Calculated properties

Formula & Symmetry & System & Method & Remark & Result \\
\hline
trigonal Co$_{3}$Ag$_{2}$Ni$_{3}$ & No. 156 & - & r²SCAN & - & average volume per atom 12 Å³ per atom \\
tetragonal YRh$_{2}$Sn & No. 139 & shear strain of +3% between the [110] and [001] directions & HISS & - & density of states within about 0.2 eV of the Fermi energy 0.232 states/eV per atom; Fermi velocity averaged over the Fermi surface 8.249 10⁵ m/s; energy difference ΔE with respect to the unstrained lattice 3.626 meV/atom; shearing stress 2.277 GPa \\
monoclinic In$_{3}$AsS$_{2}$Se$_{4}$ & No. 8 & - & r2SCAN+D3(BJ) & without LO-TO splitting & highest optical phonon frequency at Γ 265 1/cm \\
rhombohedral SrSnSe$_{2}$ & No. 166 & - & GGA-PBEsol & - & average volume per atom 28 Å³ per atom \\
monoclinic BeCdSe$_{2}$ & No. 8 & at 1 gigapascals & mTASK & - & calculated E$_{g}$ 3.3 eV \\
orthorhombic CoIrGe$_{2}$ & No. 31 & - & DFT-LDA & - & density of states within about 0.2 eV of the Fermi energy 0.750 states/eV per atom \\
BeSnSSe & P3m1 & - & GGA-PBEsol & - & ρ$_{calc}$ 4.205 g/cm^3; average nearest-neighbor distance 2.362 angstrom; lattice parameter a 3.584 angstrom; cell length c 8.473 angstrom; average of the 4 shortest interatomic distances from the Sn site 2.898 angstrom \\
orthorhombic Y$_{2}$Ir$_{2}$In & No. 71 & - & r2SCAN+rVV10 & - & density of states within about 0.2 eV of the Fermi energy 0.634 states/eV per atom \\